Calculated properties

SnSi$_{2}$Ge$_{3}$ (No. 156), +3% biaxial strain in the (0001) plane by DFT (PBE) => volume per atom 26 Å³/atom
Ge$_{2}$SiC (No. 156), at 1 GPa by DFT-LDA => N(E) within ~0.2 eV of E$_{F}$ 0.403 states/eV per atom, mean Fermi speed 6.668 10⁵ m/s